Calculated properties

| Formula | Case | Method | Remark | Result |
|---|---|---|---|---|
| rock-salt zirconium nitride | Fe at the Zr position | DFT (PBEsol) | not checked against measurements | Ω_rel -3.4 Å3; solute local moment 3.0 μB; total magnetization change on defect formation 3.1 μB; rate of change of formation energy with (001) in-plane biaxial tensile strain 93 meV/%; ∂E_form/∂ε for [100] uniaxial loading with free lateral relaxation, tensile strain positive 39 meV/% |
| a-InGaZnO4 surface at a coverage of 6.9 OH/nm² | band of the O-H stretch of OH bonded to two Zn (one mode per cell) at the reacting site before the step O-H* + AlMe3 → O-AlMe2* + CH4, A_cell = 1.2 nm² | DFT (PBEsol) | one small patch, and a learned potential made the glass | avg. bond length (stretching bonds) 0.976 Å |
| bare (110)-oriented tantalum surface | Ga atom (in C2H5Ga; bonded to C, and to 3 Ta of the surface) of reacted GaEt3 (split into C2H5Ga (on Ta), C2H5 (on Ta), C2H4 (on Ta) and H (on Ta)), adsorbed at an areal density of 0.81/nm² | r2SCAN on r2SCAN+rVV10 geometries | other products may be lower | net Bader charge of the gallium atom in the ground state 0.05 e; Bader atomic charge q(Ga) in the core-hole final state, hole charge counted -0.23 e; number of electrons gained by the adsorbate on core-hole formation from Bader analysis, which overestimates the charge transfer 1.21 |
| Mo(110) with no preadsorbed species | gain peak (mostly the symmetric C-H stretch of CH3 bonded to C) in the infrared difference spectrum (after less before, reacting groups only, field normal to the surface, 20 cm-1 line width) of the step Ru(dmbd)(CO)3 → Ru(dmbd)(CO)2* + CO* (dmbd = 2,3-dimethylbutadiene), A_cell = 1.1 nm² | r2SCAN+rVV10 | not checked against measurements; the product may have lower forms | increase in infrared intensity per cell (equivalent single line of the same height) 8.7 km/mol |
| gas-phase complex formed between TaCl5 and CH3C(O)OH before protolysis releases HCl and leaves Ta(CH3C(O)O)Cl4 | singlet state | PBE0-D3(BJ)//ωB97X-D3(BJ) | not checked against measurements | ΔH(298 K) relative to separated reactants -95.9 kJ/mol |
| an extra Co atom in organosilicate glass (SiCOH) with CH2 as a quarter of its bridges | charge +2, mean over cells' lowest sites | r2SCAN meta-GGA | the glass is a bond-switching model | Co Bader charge 1.39 e; net magnetic moment (spin) 3 μB |
| NiSi(010) surface step CH2C(CH2)N(ad) → CH2C(CH)N(ad) + H(ad) (Ni/Si-terminated, cell edges b < a < c) | - | harmonic transition-state theory on rev-vdW-DF2 | this method missed its lab check on barriers; the surface itself rearranges | log10 k_f(200 °C) in s⁻¹ 1.7; log10 k_f(300 °C) in s⁻¹ 3.7; log10 k_f(400 °C) in s⁻¹ 5.1; lg(k_rev/s⁻¹) at 300 °C, site-normalised, unit coverages 7.4 |
| amorphous gallium zinc oxide with an atomic Ga:Zn ratio of 1:2 | O atom (bonded to 1 Ga and 2 Zn; 2.87 Å from the defect) at interstitial H (charge -1; as H on metal; nearest metals Zn at 1.7 Å, Ga at 1.8 Å, Ga at 2.7 Å, Zn at 2.8 Å and Zn at 3.0 Å) | HSE06 on r2SCAN geometries | such values missed their lab check; a learned potential made the glass; usually not the lowest form at this charge; includes a lasting rearrangement of the glass | C_Q (e²qQ/h) of ¹⁷O 4.36 MHz |
| wurtzite-type ZnO(0001) capacitor with C-terminated TiC(111) electrodes at zero bias | 8 cation layers, mismatch taken up by straining the rock-salt TiC, abrupt interfaces, no domain walls | PBEsol on r2SCAN+rVV10 geometries | the same calculation in r2SCAN+rVV10 missed its lab check; the electrode is strained by up to 5.7%; an electrode reconstructed; sensitive to the k-mesh; a band edge is near the Fermi level in r2SCAN+rVV10, so carriers may spill into the film; includes any change in the interface's bonding | n-type SBH difference between polarization states (away from minus toward the electrode) -0.80 eV |
| Mn substituting for Al at the coincidence interface of Al-terminated θ-CuAl2(001) with TiN(001) | one solute atom per 0.72 nm², matched at 1:4 surface cells, rotated by 0°, TiN strained by 0.3% and 0.3% | DFT (PBEsol) | not checked against measurements; an idealized interface, with no sites tried inside the TiN | lowest segregation energy, referenced to a substitutional site in bulk CuAl2 (negative values favour segregation) -0.33 eV |
| F/Ag(110) (single adatom) | - | DFT (PBEsol) | the same calculation in r2SCAN+rVV10 missed its lab check on barriers | hopping barrier along the easiest diffusion direction 0.095 eV |
| interstitial H near the interface of orthorhombic HfO2(100) on amorphous Al2O3 | 3.6 Å into the amorphous Al2O3 from interface 1, bonded to 1 O at charge +1, bonded to 2 Al at charge -1 | HSE06 hybrid DFT | one site in one model; this method missed its lab check | Fermi contact coupling of 1H at the atom carrying the most spin, charge state 0 1065.0 MHz |
| cubic zinc-blende AlN with 8.33% of the cations substituted by B and 8.33% by La | cell and ions relaxed to zero stress, single Al40B4La4N48 SQS cell | r2SCAN meta-GGA | not checked against measurements | energy relative to the wurtzite phase 53.0 meV per formula unit |
| CCHCHCHCO/Ir(100) adsorption system | - | optB88-vdW//rev-vdW-DF2 | the same calculation in rev-vdW-DF2 missed its lab check | formation energy taking CH4(g), H2O(g) and H2(g) as reference states 4.78 eV |
| amorphous HfO2 on amorphous In3GaZn2O8 | Hf atom (bonded to 5 O at 1.99 to 2.18 Å and 1 Zn at 3.06 Å; 2.0 Å from the defect's centre; at the interface) at an O vacancy (charge 0; 0.1 Å into the amorphous HfO2 from the interface) in a stack | PBEsol ΔSCF on HSE06 geometries | atoms' shifts narrowly missed their lab check; one small model of the interface; the frozen core made Hf's shifts 21% too large in test molecules | E_B(Hf 4f, with defect) − E_B(Hf 4f, same atom without defect) -0.08 eV; initial-state Hf 4f binding energy shift relative to the same atom in the defect-free structure 0.29 eV; final-state component of the Hf 4f CLS vs. the same atom in the defect-free cell -0.37 eV |
| amorphous GeS2 | reaction Ge-S + H2 → Ge-H + H-S of one molecule with one Ge-S bond, at one 2.26 Å bond picked as typical, with the attacked Ge bonded to 4 S, and the leaving S to 2 Ge at an angle of 83° to the bond | r2SCAN on r2SCAN+rVV10 geometries | the same calculation in r2SCAN+rVV10 missed its lab check on reaction energies; a learned potential made the glass | reaction energy ΔE referenced to the isolated molecule and the bare glass, negative if favorable 0.54 eV |